Computed values

Compound & Symmetry & System & Theory & Remark & Result \\
\hline
diamond-cubic germanium & Fd$\bar{3}$m & P–Si defect pair ($\mathrm{P_{Ge}}$–$\mathrm{Si_{Ge}}$), at the measured lattice, charge +1, atom: Ge with 1 P at 2.43 Å and 3 Ge at 2.46 to 2.47 Å, 2.4 Å from the defect & r²SCAN & - & QTAIM atomic charge of Ge in the ground state 0.15 e; Bader charge difference Δq of Ge (defective minus pristine crystal) 0.15 e \\
bare rutile-phase GeO$_2$ (110) substrate & - & surface Ge atom (bonded to 6 O; 1.1 Å below the surface's top heavy atom; one of 6 alike) & r2SCAN on r2SCAN+rVV10 geometries & - & Q$_{Bader}$ of Ge (ground state) 2.52 e; Bader charge of Ge with the core hole (hole charge included) 2.77 e \\
clean p(2×2)-reconstructed Si$_{0.5}$Ge$_{0.5}$(100) surface with asymmetric dimers & - & surface Ge atom (bonded to Si and 2 Ge; level with the surface's top heavy atom) & r2SCAN on r2SCAN+rVV10 geometries & one random arrangement of the alloy & Q$_{Bader}$ of Ge (ground state) 0.06 e; Bader charge of Ge with the core hole (hole charge included) -0.19 e \\
pristine Cu(111) & - & Ge atom (bonded to 3 H, and to 3 Cu of the surface; one of 2 alike) of intact adsorbed Ge2H6, 1.14 nm⁻² coverage & r2SCAN on r2SCAN+rVV10 geometries & partly dissociated, with a bond stretched by over 18%; at best metastable, as a reacted form is lower & Q$_{Bader}$ of Ge (ground state) 0.78 e; Bader charge of Ge with the core hole (hole charge included) 0.64 e; Bader electron gain ΔN of the adsorbate in response to core ionization (overestimates the transferred charge) 0.90 \\
SiC & P63mc & Ge on C's site at the single Shockley stacking fault (3,1) on (0001), 4H polytype, Zhdanov numbers counted towards the Si face, charge 0 & r2SCAN (VASP) & - & net atomic charge of Ge from Bader analysis, site nearest the fault plane -1.9 e; d$_{min}$(Ge–Si) at the site closest to the fault plane 2.162 Å; off-site shift Δr(Ge) at the site closest to the fault 0.02 Å; Bader charge of Ge far from the fault -1.9 e; smallest germanium–silicon separation well away from the fault 2.163 Å; off-center displacement of Ge far from the fault 0.02 Å \\
an extra Ge atom in amorphous Si3N4 & - & charge +4, mean over cells' lowest sites & r²SCAN & a learned potential made the glass; the guest binds to a flaw of the glass in some cells & q$_{Bader}$(Ge) 2.10 e; M$_{tot}$ 0 μ_B \\
low quartz (silica) & - & Ge–Ge defect pair ($\mathrm{Ge_{Si}}$–$\mathrm{Ge_{Si}}$), charge 0, atom: Ge with 4 O at 1.73 to 1.74 Å, part of the defect & r²SCAN & - & QTAIM atomic charge of Ge in the ground state 2.57 e \\